Computed values

CaMnF6 (R-3m) / r2SCAN+rVV10 / hole mass (harmonic mean over directions): 3.993 m_e / largest spin moment on one atom: 2.556 μB